Simulation summary

When triclinic Y<sub>2</sub>Cu(SO<sub>4</sub>)<sub>2</sub>(TeO<sub>3</sub>)<sub>2</sub> (space group P-1, no. 2) is calculated with r2SCAN, the electron mass (at 16° from the normal to the bc plane) is 38 m_e.

When Sr2LaZn2 (space group P4/mbm) is calculated with r2SCAN, the field gradient Vzz (Sr) is -2.98 ×10²¹ V/m², the field gradient's asymmetry (Sr) is 0.56, the quadrupole coupling size (Sr) is 22.0 MHz, the highest NQR line (Sr) is 3.56 MHz, the field gradient Vzz (La) is 5.80 ×10²¹ V/m² and the field gradient's asymmetry (La) is 0.00.

We ran r2SCAN on monoclinic RbAu(SO<sub>4</sub>)<sub>2</sub> (space group C2/m, no. 12) and found that its nearest neighbours (S–O) is 1.44 Å, its nearest neighbours (Au–O) is 2.01 Å and its nearest neighbours (Rb–O) is 2.91 Å.

When monoclinic K<sub>2</sub>Hg<sub>3</sub>Ge<sub>2</sub>S<sub>8</sub> (space group C2, no. 5) is calculated with r2SCAN+rVV10, the electron mass (at 2° from [101]) is 0.27 m_e, the electron mass (at 2° from [10−1]) is 0.41 m_e and the electron mass (along b) is 0.74 m_e.

We ran r2SCAN on CaLa2Ni6Pt3 (space group R-3m) and found that its mean Bader basin volume (Ca) is 12.3 Å³, its mean Bader basin volume (La) is 19.8 Å³, its mean Bader basin volume (Ni) is 13.7 Å³ and its mean Bader basin volume (Pt) is 20.3 Å³.

We ran r2SCAN on monoclinic K<sub>4</sub>V<sub>2</sub>O<sub>5</sub>S<sub>2</sub> (space group C2/m, no. 12) and found that its mean Bader charge (K) is 0.86 e, its mean Bader charge (V) is 2.08 e, its mean Bader charge (O) is -1.09 e and its mean Bader charge (S) is -1.08 e.

When monoclinic MnSnSbO<sub>6</sub> (space group C2/c, no. 15) is calculated with r2SCAN+U, the effective density of valence states at 300 K is 5.3e+19 per cm³, the distance to the next valence band of its spin is 0.20 eV and the distance to the valence top of the other spin is 0.20 eV.

When monoclinic Ba<sub>2</sub>AuSi<sub>2</sub> (space group C2/m, no. 12) is calculated with r2SCAN, the reflectance (450 nm) is 41 %, the reflectance (550 nm) is 40 %, the reflectance (633 nm) is 43 % and the reflectance (650 nm) is 43 %.

When orthorhombic ordered Hf<sub>1.5</sub>Ti<sub>0.5</sub>N (space group Amm2, no. 38) is calculated with r2SCAN, the unscreened plasma energy of free electrons is 3.91 eV, the least unscreened plasma energy over polarisations is 2.86 eV, the lowest plasmon is 18.25 eV, the sunlight absorbed by an opaque piece is 49 %, the daylight through a 10 nm film is 30 % and the width of hyperbolic range is 0.00 eV.

We ran r2SCAN on tetragonal Mn<sub>5</sub>FeCo<sub>4</sub> (space group P4/mmm, no. 123) and found that its electrons per atom (filled shells, Mn 3d) is 5.7, its band centre from the Fermi level (filled shells, Mn 3d) is -2.32 eV, its electrons per atom (filled shells, Fe 3d) is 6.6, its band centre from the Fermi level (filled shells, Fe 3d) is -3.35 eV, its electrons per atom (filled shells, Co 3d) is 7.9 and its band centre from the Fermi level (filled shells, Co 3d) is -1.85 eV.

We ran r2SCAN on trigonal MgGa<sub>2</sub>Ge<sub>2</sub> (space group P-3m1, no. 164) and found that its absorption of a small sphere in water (400 to 700 nm) is 6.8 μm²/μm³ and its absorption of a small sphere in water (700 to 1350 nm) is 3.8 μm²/μm³.

We ran r2SCAN on orthorhombic Mn<sub>5</sub>Fe<sub>5</sub>Si<sub>6</sub> (space group Amm2, no. 38) and found that its electrons per atom (filled shells, Mn 3d) is 6.0, its band centre from the Fermi level (filled shells, Mn 3d) is -2.51 eV, its electrons per atom (filled shells, Fe 3d) is 6.8, its band centre from the Fermi level (filled shells, Fe 3d) is -2.81 eV, its electrons per atom (filled shells, Si 3p) is 3.1 and its band centre from the Fermi level (filled shells, Si 3p) is -4.57 eV.